(101) surface of α-cristobalite SiO2 with 4.9 Q³ silanols/nm², band of the C-C stretch of CH bonded to two C and Hf (the higher in wavenumber of 2 such; 2 modes per cell) at the reacting site before the step O-Hf(C5H5)(NMe2)2* → O-HfH(C5H5)(NMe2)* + MeN=CH2 (earlier: HfCp(NMe2)3 binds at O-H and loses NMe2 as HNMe2), 1.6 nm² cell by GGA-PBEsol -> average length of the stretching bonds 1.419 Å
bare Si(001)-2×1, band of the Ge-Si stretch of SiH3 bonded to Ge (mixed with the motion of the slab's own bonds; one mode per cell) at the reacting site after the step SiH4(g) → SiH3* + H* (at neighbouring atoms of two dimers in one row (bare Si and bare Ge)), 2.4 nm² cell by GGA-PBEsol (remark: the product may have lower forms) -> average length of the stretching bonds 2.375 Å